Calculated properties

When the (1 1 2̄) facet of Co₃NiPd₂ (space group Pm) is calculated with r²SCAN, the surface energy γ is 2.0 J m⁻².
When the (1 0 0) facet of Ti₂Co₃Ni₃ (space group Pmmm) is calculated with r²SCAN, the surface energy γ is 2.7 J m⁻².
We ran r²SCAN+rVV10 on the (0 0 1) facet of ZrNb₂Cl₆ (space group P1̄) and found that its surface energy γ is 0.2 J m⁻².
When the (010) surface of VO2F (space group P212121) is calculated with r²SCAN+rVV10, the surface energy γ is 0.3 J m⁻².
When the (1 0 2) facet of Ta₂Os (space group I4/mmm) is calculated with r²SCAN, the surface energy γ is 2.9 J m⁻².
We ran r²SCAN on the (0 0 1) facet of Lu₂TeSIBr (space group P2₁/m) and found that its surface energy γ is 0.0 J m⁻².
We ran GGA-PBEsol on the (202̄1) facet of Mo₂ZnN (space group P6₃/mmc) and found that its surface energy γ is 2.1 J m⁻².
When the (310) surface of Hf3O (space group Cmmm) is calculated with r²SCAN, the surface energy γ is 2.0 J m⁻².
We ran r²SCAN on the (101̄3) facet of TlGa₃Mo₃O₁₁ (space group P6₃mc) (remark: may be polar) and found that its surface energy γ is 1.6 J m⁻².
When the (0 1 0) facet of Ga₅Al₃GeO₁₄ (space group Cm) is calculated with r²SCAN, the surface energy γ is 1.9 J m⁻².
When the (010) surface of HgAl4 (space group Cmcm) (another cut) is calculated with r²SCAN, the surface energy γ is 0.3 J m⁻².
We ran r²SCAN on the (101̄0) facet of AlBPN (space group P3m1) and found that its surface energy γ is 1.3 J m⁻².
When the (2 0 1) facet of Ba₂CdTi₂O₇ (space group P4̄2₁m) is calculated with r²SCAN, the surface energy γ is 0.8 J m⁻².
We ran r²SCAN on the (101̄0) facet of hcp Ag and found that its surface energy γ is 0.9 J m⁻². In the lab, Ag (Fm-3m) shows a mean surface energy of 1.14 J/m².
We ran r²SCAN+rVV10 on the (1 1 0) facet of Ta₃P (space group I4̄2m) and found that its surface energy γ is 2.5 J m⁻².
When the (0 0 1) facet of La₂Hf₃N₆ (space group C2/m) is calculated with r²SCAN, the surface energy γ is 1.0 J m⁻².